Computed values

rhombohedral ZnCd6S2Se5 (R3m), ε_biax = -1.2% in the (0001) plane by DFT (r2SCAN) → atomic volume 26.6 Å3/atom
monoclinic HfCu2Te3 (C2/m), -3.6% strain applied along the [100] axis by DFT (r2SCAN) → theoretical VBM–CBM gap 0.30 eV
N-niobium pentoxide (C2/m) by r2SCAN+rVV10 → electron effective mass 0.68 m_0; vs experiment: Nb2O5 (α): electron mass = 4 m_e (oxygen-deficient, n-type, Seebeck effect)
orthorhombic ordered Ge1.5Si1.5C (Pmm2), -1.2% strain applied along the [001] axis by DFT (PBEsol) → mean density of states in a window of roughly ±0.2 eV centred on E_F 0.058 states/eV per atom, elastic strain energy 1.010 meV per atom, uniaxial stress (tension positive) -1.760 GPa
SrAuO2 (C2/m), -0.5% uniaxial strain along [010] by WC → electron effective mass 0.45 m_0
W3CoNi4 (P4/mmm) by OFR2 → total magnetic moment per atom 0.29 μB/atom
monoclinic SbS2 (C2/m), ε_biax = -3% in the (001) plane by GW (G0W0@r2SCAN) → theoretical VBM–CBM gap 1.83 eV
TaCu3Al2 (P63/mmc) by DFT (r2SCAN) → atomic volume 13.6 Å3/atom
InSbSe3 (Cmc21) by HSE06+D3 → unit-cell parameter a 3.929 angstrom, unit-cell edge length b 19.97 angstrom, cell parameter along the c axis 6.844 angstrom, calculated density 5.856 g/cc, mean nearest-neighbor separation 2.708 angstrom; vs experiment: InSbSe3 (α, orthorhombic): density = 6.16 g/cm³
LuSbO4 (P2/c), on the lattice of LuBiO4 by DFT (PBEsol) → mean nearest-neighbor separation 2.013 angstrom, mean distance d_avg of the 4 nearest atoms from the Sb site 1.960 angstrom
tetragonal Cu2RuAl2 (I4/mmm) by DFT (LDA) → mean density of states in a window of roughly ±0.2 eV centred on E_F 0.296 states/eV per atom
C3H20N4S10 (Fmm2), at 1.5 GPa by MACE-MPA-0+D3(BJ) (machine-learned potential) → atomic volume 12.2 Å3/atom